Simulation summary

| compound | space group | method | result |
|---|---|---|---|
| CrTiVSe4 | Cm, No. 8 | r²SCAN | magnetization M 0.00 μB/atom |
| Co3PdO6 | P2/m, No. 10 | r²SCAN | enthalpy of formation -1.01 eV/atom |
| chalcopyrite MgGeAs2 | - | r²SCANh | static dielectric constant ε0 11.3 |
| L21 LaAg2In | - | Meep, on r²SCAN | WGP extinction ratio at 248 nm 24.3 dB; WGP transmission T (λ = 248 nm) 45 % |